Computed values

| crystal | space group | system | theory | result |
|---|---|---|---|---|
| tetragonal rubidium tetrachlorochromate(II) | I4/mmm, no. 139 | (100) slab, film 7.4 angstroms in thickness | r²SCAN+rVV10 | ionization potential (IP) 3.73 eV |
| tetragonal LuSi₂NbO₈ | I4̄, no. 82 | V_Si⁰ defect (site 2 of 2), supercell of 48 atoms | PBEsol | net spin magnetization integrated over the cell 4 μB; highest spin magnetic moment among all atomic sites 0.561 μB |
| tetragonal VRu₂Ga | P4₂/mmc, no. 131 | - | MACE-MPA-0 (machine-learned potential) | average volume per atom 13.7 A^3/atom |
| hexagonal LuIrAl(101̄0) slab | P6̄2m, no. 189 | film 12.0 angstroms in thickness | PBEsol | E_vac − E_F 3.35 eV |
| tetragonal Ru₂CoNi₂Al₅(110) slab | P4/mmm, no. 123 | film 6.2 angstroms in thickness | PBEsol | E_vac − E_F 4.91 eV |
| tetragonal CaMgP | I4/mmm, no. 139 | - | LDA | theoretical band-gap energy 0.00 eV |
| orthorhombic Ru₃PdAl₄ | Pmmm, no. 47 | V_Al⁰ defect (next to 6 Al, 2 Pd and 6 Ru), supercell of 32 atoms | HSE06 | DOS near E_F (about ±0.4 eV) 0.405 states/eV per atom |
| trigonal NaSrRhF₆ | P312, no. 149 | V_F⁰ defect, supercell of 27 atoms | HSE06 | maximum host-atom displacement 0.361 Å |
| cubic Y₆In₂N(111) slab | Fm3̄m, no. 225 | film 11.1 angstroms in thickness | PET-OMat-S (machine-learned potential) | surface formation energy 0.88 J/m² |
| rhombohedral Ca₄IrO₆ | R3̄c, no. 167 | S_O defect, site fraction 1/24 | r2SCAN | net spin magnetization integrated over the cell 4 μB; highest spin magnetic moment among all atomic sites 0.529 μB |
| tetragonal Ca₂MnPd₃As₄ | P4̄m2, no. 115 | - | r2SCAN | lattice parameter along the a axis 4.243 Å; length of lattice vector c 10.65 Å |
| trigonal LaPt₂PdSi₂(112̄0) slab | P3̄m1, no. 164 | film 10.5 angstroms in thickness | PBEsol | DOS near E_F (about ±0.2 eV) 0.491 states/eV per atom |
| monoclinic GaAl₃As₂Sb₂ | Cm, no. 8 | - | TM | average volume per atom 25.6 A^3/atom |
| orthorhombic Sc₃Cu(010) slab | Immm, no. 71 | film 7.1 angstroms in thickness | r2SCAN | DOS near E_F (about ±0.2 eV) 1.681 states/eV per atom |
| tetragonal PbCd₂HgSe₄ | I4̄2m, no. 121 | - | HSE06 | formation enthalpy -0.53 eV per atom |
| rhombohedral YSc₂N(112̄0) slab | R3̄m, no. 166 | film 6.5 angstroms in thickness | r²SCAN+D3(BJ)+SOC | DOS near E_F (about ±0.2 eV) 1.161 states/eV per atom |